At the DFT (r2SCAN) level, Er on the Sr site (8-fold site) in strontium hafnate (SrHfO3) in Cmcm (12.5% Er doping) (remark: doubtful) shows a net spin moment of the cell of 2.444 μB and a largest spin moment on one atom of 2.438 μB.